Calculated properties

| formula | space group | system | theory | remark | result | experimental value |
|---|---|---|---|---|---|---|
| Fr2LiAlF6 | P-3m1 | Ba substituting for Fr, 1 in 6 | LDA | doubtful | total spin moment per cell 0.406 μB; largest single-site spin moment (m_max) 0.019 μB | - |
| Mg2YAg | F-43m | (110) surface, 12.4 Å film | HSE06 | doubtful: it includes the strain energy of another functional's geometry | specific surface energy 0.9 J/m² | - |
| Ca2Ru2O7 | Imma | neutral Ca interstitial, 44-atom cell | N12 | doubtful | density of states within about 0.4 eV of the Fermi energy 0.460 states/eV per atom; near-E_F spin polarization 6.41 %; total spin moment per cell 3.58 μB; largest single-site spin moment (m_max) 1.501 μB | - |
| MgSc2Pd3 | P4/mmm | - | MACE-MPA-0 (machine-learned potential) | - | C44 44.03 GPa; Poisson's ratio (Voigt–Reuss–Hill average) 0.338; v_L (polycrystal) 4.497 km s⁻¹; S-wave velocity of the polycrystalline material 2.224 km s⁻¹; Debye temperature derived from elastic moduli 286.1 K | - |
| Zr₄SnSe₁₀ | C2/m, monoclinic | sheet, 1L | r2SCAN+D3(BJ) | - | calculated direct band gap 0.983 eV | - |
| MgLaRhGe₂ | I4̄m2, tetragonal | barium at the lanthanum position (Ba(La)), 1/5 substitution | r2SCAN | - | density of states within about 0.4 eV of the Fermi energy 0.541 states/eV per atom | - |
| MgCdZn2O4 | I-4 | neutral Zn-on-Cd antisite, 32-atom cell, from the pure elements | MS0 | doubtful: it includes the strain energy of another functional's geometry | ΔE_f -0.9 eV | - |
| Au₃SbBi₂(100) | Cmcm, orthorhombic | 20.4 Å thick | AM05 | - | density of states within about 0.2 eV of the Fermi energy 0.450 states/eV per atom | - |
| Ti3Si5C8 | P3m1 | - | HSE06 | - | calculated widest DOS gap near the Fermi level E_F 1.388 eV; calculated E_LUMO − E_HOMO 1.388 eV | - |
| Mg₂LaZn₄(100) | I4/mmm, tetragonal | 10.4 Å thick | BEEF-vdW | - | work function φ 4.2 eV | - |
| CuH(112̄0) | P6₃mc, hexagonal | 7.1 Å thick | LDA | - | E_vac − E_CBM 4.0 eV | - |
| Hf₃TiO₈ | P4̄3m, cubic | phosphorus at the oxygen position (P(O)) (3-fold site), 1/16 substitution | optB88-vdW | - | total spin moment per cell 0.999 μB; largest single-site spin moment (m_max) 0.276 μB | - |
| chalcopyrite AgGaS₂ | I4̄2d, tetragonal | antimony at the gallium position (Sb(Ga)), 1/8 substitution | HSE06 | - | calculated widest DOS gap near the Fermi level E_F 1.695 eV; calculated E_LUMO − E_HOMO 1.695 eV | undoped AgGaS2 (chalcopyrite, I-42d): band gap = 2.68 eV |
| Cs₂SrMnBr₆(101̄0) | P3̄m1, trigonal | 20.0 Å thick | WC | - | E_vac − E_CBM 2.7 eV | - |
| ZrTi2Fe2Cu | I4mm | - | PET-OMat-S (machine-learned potential) | - | S-wave velocity of the polycrystalline material 2.682 km s⁻¹; Debye temperature derived from elastic moduli 368.0 K | - |
| Ti₆PdAu | Pm3̄, cubic | platinum at the palladium position (Pt(Pd)), 1/4 substitution | r2SCAN+SOC | - | density of states within about 0.4 eV of the Fermi energy 1.123 states/eV per atom | - |
| HfZr3S8 | R-3m | - | TPSSh | doubtful: it includes the strain energy of another functional's geometry | HfS₂–ZrS₂ mixing energy (R3̄m endmembers as reference) 0.566 meV atom⁻¹ | - |
| Sr2AuZn4Sn3 | P-4m2 | neutral Zn vacancy (site 3 of 3), 30-atom cell, from the pure elements | r2SCAN | - | ΔE_f 0.5 eV | - |
| Ta₂Nb₄C₃ | Cm, monoclinic | molybdenum at the niobium position (Mo(Nb)) (site 4 of 4), 1/12 substitution | r2SCAN | - | density of states within about 0.4 eV of the Fermi energy 0.344 states/eV per atom | - |
| Zr3Nb3C2N4 | P4mm | neutral Nb vacancy (site 2 of 3), 48-atom cell, from the pure elements | SevenNet-0 (machine-learned potential) | - | ΔE_f 3.3 eV | - |
| CuZn₂Al | Pmmn, orthorhombic | - | PBEsol | - | lowest zone-center optical phonon frequency (negative if imaginary) 74.28 cm⁻¹ | - |
| Sn₂TiPtS₄Te₄ | Cm, monoclinic | - | PET-MAD-S 1.6 (machine-learned potential) | - | formation energy per atom -0.5 eV per atom | - |
| MnFe3 | P63/mmc | - | SevenNet-0 (machine-learned potential) | - | formation energy per atom 0.0 eV per atom | - |
| Sc₄SbTe₃(100) | I4/mmm, tetragonal | 14.5 Å thick | HSE06 | - | calculated band gap 0.0 eV | - |
| Ag | Fm-3m | - | HSE06 | doubtful | density of states within about 0.4 eV of the Fermi energy 0.272 states/eV per atom | - |
| AlB2-type ZrB2 | P6/mmm | - | HSE03 | - | density of states within about 0.4 eV of the Fermi energy 0.094 states/eV per atom | - |
| CaHf4S8 | R-3m | Cr substituting for Hf (site 1 of 2), 1 in 8 | PBEsol | - | ΔE_sub 2.8 eV | - |
| wurtzite-stannite MgCu₂SiS₄ | - | boron at the silicon position (B(Si)), 1/4 substitution | PET-OMat-S+D3(BJ) (machine-learned potential) | - | ΔE_sub 0.9 eV | - |
| PbClBr(110) | Pnma, orthorhombic | 3.9 Å thick | rev-vdW-DF2 | - | E_vac − E_CBM 3.9 eV | - |
| Nb7Ru | I4/mmm | (100) surface, 6.9 Å film | r2SCAN | - | mean NN distance 2.758 Å; geometric slab thickness excluding atomic radii 4.588 Å; minimum nearest-neighbour distance 2.637 Å | - |
| Cs₃NaTe₄(010) | Immm, orthorhombic | 16.1 Å thick | r2SCAN | - | specific surface energy 0.3 J/m² | - |
| Ag2Cu3Al8 | Cmmm | (110) surface, 20.5 Å film | r2SCAN | doubtful | work function φ 4.4 eV | - |